{"compound": "Tl2Si3O7", "space_group": "P-421m, no. 113", "method": "DFT (r2SCAN)", "electronic permittivity": 3.39, "lowest optical vibration at Γ [cm⁻¹]": 20, "highest vibration at Γ, with the longitudinal shift [cm⁻¹]": 1138}
{"compound": "SrIr2O6", "space_group": "P-31m, no. 162", "method": "HSE06, on the structure from r2SCAN", "electronic permittivity": 9.17}